First-principles data

- hexagonal V2STe2 [#187], spins alternating (0001) planes: TPSS net magnetic moment 0.2 μB/atom
- monoclinic MgCaCl4 [#10]: GLLB-SC mean electron effective mass 0.53 m_e
- tetragonal MnFePtNi5 [#123]: optB88-vdW net magnetic moment 1.2 μB/atom
- B2 CoAl [#221], on the lattice of CoFe: r2SCAN+rVV10 density of states within about 0.2 eV of the Fermi level 0.427 states/eV per atom, mean Fermi velocity 3.297 10⁵ m/s, spin polarisation near the Fermi level 57.42 %, shear modulus (Hill average) 116.0 GPa, Young's modulus (Hill average) 288.6 GPa, elastic constant C11 283.5 GPa; vs measured: unstrained CoAl (B2, Pm-3m): Young's modulus 294 GPa